First-principles data

At the r²SCAN with a full core hole level, an O atom (neighbours Ga at 2.02 Å (which has 5 O), In at 2.08 Å (6 O), In at 2.14 Å (6 O), In at 2.64 Å (6 O)) in amorphous oxide of In and Ga in the atomic ratio 3:1 (pristine, quenched model 5, 1 eV broadening, energies calibrated against the measured ZnO peak) (remark: not checked against measurements; a learned potential made the glass) shows a peak cross-section of the O K-edge absorption (1st of 2 peaks) of 0.91 Mb and a peak cross-section of the O K-edge absorption (2nd of 2 peaks) of 0.88 Mb.

At the r²SCAN with half a core hole level, an O atom (of a hydroxyl; neighbours In at 2.24 Å (which has 6 O), In at 2.37 Å (6 O), In at 2.46 Å (6 O); H at 0.971 Å; 0.97 Å from the defect) at interstitial H (charge +1; as a hydroxyl; nearest metals In at 2.7 Å, Zn at 2.7 Å, In at 2.8 Å, In at 2.9 Å and In at 3.2 Å) in amorphous oxide of In and Zn in the atomic ratio 5:1 (broadening = 1 eV, energy calibrated to expt. ZnO peak) (remark: not checked against measurements; a learned potential made the glass; includes a lasting rearrangement of the glass) shows a peak cross-section of the O K-edge absorption (1st of 2 peaks) of 1.27 Mb and a peak cross-section of the O K-edge absorption (2nd of 2 peaks) of 1.20 Mb.

According to r²SCAN with half a core hole, an O atom (neighbours Zn at 1.98 Å (which has 4 O), Zn at 2.00 Å (5 O), Zn at 2.08 Å (4 O), In at 2.18 Å (5 O); 2.71 Å from the defect) at an O vacancy (charge +2; the missing O was bonded to 2 In and 1 Zn; nearest metals Zn at 2.3 Å, In at 2.3 Å, In at 2.8 Å, In at 3.1 Å and In at 3.2 Å) in amorphous multicomponent oxide with In, Ga and Zn cations in a mole ratio of 2:1:3 (broadening = 1 eV, energy calibrated to expt. ZnO peak) (remark: not checked against measurements; a learned potential made the glass) has a peak cross-section of the O K-edge absorption (1st of 4 peaks) of 1.05 Mb, a peak cross-section of the O K-edge absorption (2nd of 4 peaks) of 1.04 Mb, a peak cross-section of the O K-edge absorption (3rd of 4 peaks) of 0.74 Mb and a peak cross-section of the O K-edge absorption (4th of 4 peaks) of 0.57 Mb.

According to r²SCAN with a full core hole, an O atom (of a hydroxyl; neighbours Ga at 1.89 Å (which has 4 O), Ga at 2.11 Å (5 O); H at 0.971 Å; 0.97 Å from the defect) at interstitial H (charge +1; as a hydroxyl; nearest metals Ga at 2.4 Å, Ga at 2.5 Å, Ga at 3.2 Å, Ga at 3.2 Å and In at 3.5 Å) in amorphous multicomponent oxide with In, Ga and Zn cations in a mole ratio of 2:3:1 (broadening = 1 eV, energy calibrated to expt. ZnO peak) (remark: not checked against measurements; a learned potential made the glass; includes a lasting rearrangement of the glass) has a peak cross-section of the O K-edge absorption (the only peak) of 1.92 Mb.

According to r²SCAN with a full core hole, an O atom (neighbours Ga at 1.86 Å (which has 4 O), Zn at 1.99 Å (4 O), In at 2.04 Å (4 O)) in amorphous multicomponent oxide with In, Ga and Zn cations in a mole ratio of 3:2:1 (pristine, quenched model 5, 1 eV broadening, energies calibrated against the measured ZnO peak) (remark: not checked against measurements; a learned potential made the glass) has a peak cross-section of the O K-edge absorption (1st of 4 peaks) of 0.92 Mb, a peak cross-section of the O K-edge absorption (2nd of 4 peaks) of 0.87 Mb, a peak cross-section of the O K-edge absorption (3rd of 4 peaks) of 0.48 Mb and a peak cross-section of the O K-edge absorption (4th of 4 peaks) of 0.41 Mb.

At the LAK with a full core hole on r²SCAN geometries level, an O atom (of a hydroxyl; neighbours Zn at 2.05 Å (which has 4 O), Zn at 2.12 Å (4 O), In at 2.25 Å (6 O); H at 0.971 Å; 0.97 Å from the defect) at interstitial H (charge +1; as a hydroxyl; nearest metals Zn at 2.4 Å, Zn at 2.5 Å, In at 2.7 Å, In at 2.7 Å and Zn at 3.0 Å) in amorphous In-Zn oxide (In:Zn = 1:2) (1 eV broadening, energy scale calibrated to ZnO's measured peak) (remark: not checked against measurements; a learned potential made the glass) shows a peak cross-section of the O K-edge absorption (1st of 3 peaks) of 1.62 Mb, a peak cross-section of the O K-edge absorption (2nd of 3 peaks) of 0.77 Mb and a peak cross-section of the O K-edge absorption (3rd of 3 peaks) of 0.46 Mb.

At the r²SCAN with a full core hole level, an O atom (neighbours Ga at 1.91 Å (which has 4 O), Zn at 1.97 Å (4 O), Zn at 2.03 Å (4 O), Zn at 2.03 Å (4 O)) in amorphous oxide of Ga and Zn in the atomic ratio 1:5 (pristine, quenched model 1, 1 eV broadening, energies calibrated against the measured ZnO peak) (remark: not checked against measurements; a learned potential made the glass) shows a peak cross-section of the O K-edge absorption (1st of 3 peaks) of 1.38 Mb, a peak cross-section of the O K-edge absorption (2nd of 3 peaks) of 1.24 Mb and a peak cross-section of the O K-edge absorption (3rd of 3 peaks) of 0.34 Mb.

According to r²SCAN with a full core hole, an O atom (neighbours Ga at 1.84 Å (which has 4 O), In at 2.17 Å (6 O), In at 2.19 Å (6 O)) in amorphous multicomponent oxide with In, Ga and Zn cations in a mole ratio of 3:1:1 (pristine, quenched model 8, 1 eV broadening, energies calibrated against the measured ZnO peak) (remark: not checked against measurements; a learned potential made the glass) has a peak cross-section of the O K-edge absorption (1st of 2 peaks) of 1.25 Mb and a peak cross-section of the O K-edge absorption (2nd of 2 peaks) of 0.90 Mb.